Computed values

| compound | space group | system | method | remark | result |
|---|---|---|---|---|---|
| orthorhombic WCr(001) | Imma, orthorhombic | slab thickness = 12.8 Å | DFT-HSE06 | doubtful: it includes the strain energy of another functional's geometry | surface energy 3.65 J/m² |
| MgIn2P2 | P63/mmc | - | DFT-PBEsol | - | density of states within about 0.4 eV of the Fermi level 0.085 states/eV per atom |
| Ge<sub>3</sub>O<sub>4</sub> | - | (010) surface slab, with a thickness of about 12 Å | HISS | - | calculated smallest direct gap 2.897 eV |
| monoclinic ordered AtBr<sub>0.5</sub>Cl<sub>2.5</sub> | Cm, monoclinic | - | rVV10 | - | volume 31.8 Å³ per atom |
| Y<sub>3</sub>Rh<sub>2</sub>Sn | - | (101) surface slab, slab thickness of about 10 Å, indexed in the ordered cell, Rh atoms nearest the surface replaced with Pt | DFT (LDA) | - | density of states within about 0.2 eV of the Fermi level 0.688 states/eV per atom |
| Pb6S4SeTe | Cm | Br substituting for S (site 4 of 4), 1 in 12 | r2SCAN+rVV10 | - | calculated widest gap near the Fermi level 0.925 eV; calculated gap between filled and empty levels 0.000 eV |
| tetragonal MgAg<sub>6</sub>Al | P4/mmm, tetragonal | - | DFT-PBEsol | - | density of states within about 0.4 eV of the Fermi level 0.281 states/eV per atom |
| monoclinic Sn<sub>3</sub>Ge<sub>3</sub>Se<sub>5</sub>Te | Cm, monoclinic | Sb atom occupying a Ge lattice site (next to 5 Se and 1 Te), doped with 11.1% antimony | DFT-HSE06 | - | calculated widest gap near the Fermi level 0.370 eV; calculated gap between filled and empty levels 0.000 eV |
| tetragonal Y<sub>2</sub>Ag<sub>2</sub>Sn(100) | P4/mbm, tetragonal | slab thickness = 15.2 Å | DFT-PBEsol | - | surface energy 1.20 J/m² |
| Li2SrPH | Cmcm | - | WC | - | shear modulus (Hill average) 33.49 GPa; Young's modulus (Hill average) 79.73 GPa; Poisson's ratio (Hill average) 0.190; longitudinal speed of sound in a polycrystal 5.619 km/s; transverse speed of sound in a polycrystal 3.475 km/s; elastic Debye temperature 453.0 K |
| monoclinic BaPb<sub>2</sub>Zr<sub>3</sub>O<sub>9</sub> | C2, monoclinic | - | TASK | - | calculated band gap 4.83 eV |
| orthorhombic Ru<sub>2</sub>CoPtAl<sub>4</sub> | Cmmm, orthorhombic | neutral Al on the Ru site, 32-atom cell, μ<sub>i</sub> = μ<sub>i</sub>(pure element) | DFT-HSE06 | doubtful: it includes the strain energy of another functional's geometry | formation energy 1.60 eV |
| Nb4GeSe8 | F-43m | (001) surface, 10.4 Å film | DFT-PBEsol | - | surface energy 0.39 J/m² |
| monoclinic ordered In<sub>0.8</sub>Al<sub>0.2</sub>P<sub>0.2</sub>As<sub>0.8</sub> | Cm, monoclinic | - | HSE06@PBE | - | calculated widest gap near the Fermi level 0.937 eV; calculated gap between filled and empty levels 0.937 eV |
| tetragonal LuFeNO | P4/mmm, tetragonal | - | PET-OMat-S (machine-learned potential) | - | shear modulus (Hill average) 94.71 GPa; Young's modulus (Hill average) 236.4 GPa; elastic constant C11 262.9 GPa; elastic constant C12 76.06 GPa; elastic constant C13 88.10 GPa; elastic constant C33 409.6 GPa |
| trigonal In<sub>2</sub>Ga<sub>4</sub>AsSb<sub>5</sub> | P3m1, trigonal | Sn atom occupying a Sb lattice site (site 3 of 5), site fraction 1/15 | BEEF-vdW | doubtful: the moment doesn't fit the electron count, so bands are partly filled on this k-mesh | net spin moment of the cell 0.701 μB; largest spin moment on one atom 0.090 μB |